Calculated properties

Compound, Symmetry, Theory, Result
ordered HgS0.8Se0.2, I-4m2, PET-OMat-S (machine-learned potential), single-crystal elastic constant C44 24.90 GPa; Hill-averaged Poisson ratio 0.343; aggregate compressional wave velocity VP 3.088 km/s; shear sound speed (polycrystalline) 1.512 km/s; Debye temperature from elastic wave velocities 167.0 K
MnPdNi6, P4/mmm, MACE-MPA-0 (machine-learned potential), volume 12 Å3/atom